amorphous InGaZnO4 (cooled at 3 K/ps), In atom (neighbours O at 2.05, 2.06, 2.13, 2.18 and 2.30 Å; nearest metal Zn at 3.12 Å; 4.36 Å from the defect) at interstitial H (charge 0; as H on metal; nearest metals Zn at 1.8 Å, Zn at 1.9 Å, Ga at 2.5 Å, Zn at 2.8 Å and Ga at 3.2 Å) / r2SCAN (remark: a learned potential made the glass; the structure isn't a minimum in HSE06; this method's Ga and In couplings were 30 to 70% too small in two measured radicals; the isotropic part lacks core polarization; this form is never the stable one in HSE06) / ¹¹⁵In isotropic hyperfine coupling constant: -66.4 MHz / smallest-magnitude principal value of the ¹¹⁵In hyperfine tensor: -60.6 MHz / principal value of A(¹¹⁵In) with the second-largest magnitude: -68.7 MHz / ¹¹⁵In A-tensor principal value (largest by absolute value): -70.0 MHz